{"formula": "In3Cu2RhMg3", "case": "(10-10) film, about 13 Å thick, orientation given in the ordered crystal's axes, with cadmium in place of the outermost indium", "xc": "hybrid DFT (HSE06)", "average DOS within approximately ±0.2 eV of the Fermi level [states/eV per atom]": 0.330}
{"formula": "Mg8Pd2Sn3", "sg": "Cmmm", "case": "(100) surface, 8.7 Å film", "xc": "hybrid DFT (HSE06)", "remark": "doubtful", "average DOS within approximately ±0.2 eV of the Fermi level [states/eV per atom]": 0.309}